1. Mn2Al13 (P-1): r2SCAN energy of formation -0.06 eV per atom